DFT results

compound  space group  system  functional  result
orthorhombic ordered Nb0.25Ta0.75Si  Pmm2, #25  -  optB88-vdW  average DOS within approximately ±0.2 eV of the Fermi level 0.373 states/eV per atom
Te5Se7  P1  +1% biaxial strain in the (001) plane  r2SCAN+D3(BJ)  cell volume per atom 30 Å3/atom